Calculated properties

1. silicon vacancy (V_Si) near the interface of SiO2 with (001)-oriented Si0.5Ge0.5 coherently strained to silicon, 7.9 Å deep in Si0.5Ge0.5 from interface 1, site coordinated by 2 Ge and 2 Si: HSE (remark: one site in one model; this method missed its lab check) isotropic 29Si hyperfine splitting constant of the atom bearing the most spin density, in the -1 charge state -525.0 MHz
2. (0001)-oriented wurtzite AlN between short-circuited (110)-oriented MoSi2 electrodes, 8 cation planes thick, tetragonal MoSi2 strained to fit the film, abrupt single-domain model, polarized from bottom to top, with one N vacancy in the outermost layer at the bottom interface, one per 75 Å², neutral cell: LDA on r2SCAN+rVV10 geometries (remark: not checked against measurements; an electrode reconstructed) energy of vacancy formation (uncorrected, N2 reservoir at 0 K) 3.69 eV
3. added Ru atom in a-TeO2, q = +2, midgap Fermi level, mean over the most stable site in each supercell: DD-PBE0 on r2SCAN geometries (remark: not checked against measurements; a learned potential made the glass) E_sol vs. isolated Ru atom -4.21 eV
4. HfZrO4 (No. 7), C_O–Ti_Hf center, polar orthorhombic phase, Hf and Zr in alternate (001) planes, charge +1, spin 1/2, on the O site with 2 Hf and 1 Zr at a mean 2.11 Å, about C1 symmetry, nucleus: Ti with 6 O at 1.96 to 2.33 Å and 1 C at 2.02 Å, part of the defect, 2.02 Å from the atom with the most spin: HSE (remark: transition-metal guests' couplings missed their lab check; this charge is never the stable one; much of the isotropic part may be the PAW potential's error; the orbital term is left out, and may be large) ⁴⁷Ti hyperfine matrix eigenvalue with the smallest absolute value 0.11 MHz, ⁴⁷Ti hyperfine matrix eigenvalue with the second-largest absolute value -0.30 MHz, principal value of A(⁴⁷Ti) with the largest magnitude 1.26 MHz, core contribution to A_iso(⁴⁷Ti) -3.13 MHz
5. hexagonal La2O3 (No. 164), Y_La–V_O center, charge -2, on the O site with 6 La at 2.73 Å, atom: Y with 5 O at 2.22 to 2.53 Å, part of the defect: r²SCAN (remark: leaves out electrons in basins with no nucleus) ground-state q_Bader(Y) 1.94 e
6. gas-phase oxidative addition Ru(CH3)Cp(CO) + H2O → RuH(CH3)Cp(OH)(CO): transition-state theory with Eckart tunneling on ωB97M-V//ωB97X-D3(BJ) (remark: this method missed its lab check on rates; may be far slower at low pressure) common logarithm of the high-pressure limiting rate coefficient in cm³ molecule⁻¹ s⁻¹ at 100 °C -21.0, common logarithm of the high-pressure limiting rate coefficient in cm³ molecule⁻¹ s⁻¹ at 200 °C -19.5, common logarithm of the high-pressure limiting rate coefficient in cm³ molecule⁻¹ s⁻¹ at 300 °C -18.5, common logarithm of the high-pressure limiting rate coefficient in cm³ molecule⁻¹ s⁻¹ at 400 °C -17.8
7. Zn4SeS3 (P-43m), B on S's site, an ordered alloy: r2SCAN with HSE06 band edges (remark: such peaks were too low in GaN) emission peak energy for radiative electron capture in charge state 0 1.37 eV
8. the reaction NH* → H* + N* on Al-terminated D023-ZrAl3(110): RPBE//rev-vdW-DF2 reaction barrier measured from the adsorbed reactant 1.46 eV
9. the reaction Si2H6* → 2 SiH3* on Ir(211) precovered with 1.6 acac per nm², 1.82 nm² cell, acac: acetylacetonate: rev-vdW-DF2 (remark: not checked against measurements; it may split as it lands; a bond is so stretched that an adsorbate may be little more than its pieces; the layer rearranges into a higher form than its reference, and a lower one may exist; an adsorbed state may be short-lived; the layer has a lower arrangement that the search missed) reaction energy for separately adsorbed reactants and products -3.84 eV
10. Hf0.5Zr0.5O2:Se in the polar Pca21 orthorhombic phase, 6.25% anion-site substitution, fully relaxed Hf16Zr16O60Se4 supercell, one special quasi-random structure: HSE (remark: not checked against measurements) calculated bandgap energy (counting any defect levels) 2.91 eV
11. a-InGaZnO (In:Ga:Zn = 1:1:2), O atom (bonded to 2 In and 2 Zn; 3.06 Å from the defect) at interstitial H (charge -1; as H on metal; nearest metals Zn at 1.6 Å, Zn at 1.9 Å, Ga at 2.5 Å, Zn at 2.6 Å and Ga at 3.0 Å): r²SCAN (remark: not checked against measurements; a learned potential made the glass; usually not the lowest form at this charge; without the cell's charged background, about 0.2 eV higher per unit of positive charge; with the core hole its sign may differ) initial-state oxygen 1s core-electron binding energy minus its mean value in the film without defects -0.29 eV, O 1s binding energy shift in the initial-state approximation, relative to the same atom without the defect -0.04 eV
12. hydroxylated α-Al2O3(1-102), with 4.1 terminal OH and 4.1 bridging OH per nm², after adsorbing 4.9 HCl per nm², 1.22 nm² supercell: RPBE//r2SCAN+rVV10 (remark: the starting surface has a lower form) ΔV_vac relative to the unmodified surface, referenced to the bulk-like potential in the slab interior 1.39 eV
13. Ru(CH2CHCHCH2)(CO)3 adsorbed on the Ru(0001) surface precovered with 7.5 × 10^14 NH/cm², supercell area of 1.59 nm²: rev-vdW-DF2 (remark: this method missed its lab check on clean surfaces; a ligand is bound by another atom than usual; the layer has a lower arrangement that the search missed; it binds differently on the clean surface) ΔE_ads relative to the clean surface (positive = weaker adsorption) 1.41 eV
14. one adsorbed Ge atom on an Ag(100) substrate: r2SCAN+rVV10 energy change on exchange with a surface atom 0.373 eV
15. cleavage of the Cr(C2H4)(CO)3–CO bond in gas-phase Cr(C2H4)(CO)4: B2GP-PLYP-D3(BJ)//ωB97X-D3(BJ) (remark: not checked against measurements) BDE at 0 K 1.92 eV
16. structurally amorphous Ni54Al36N10, melt-quenched, ferromagnetic initial moments: GGA-PBEsol (remark: a learned potential made the glass) density 6.17 g/cc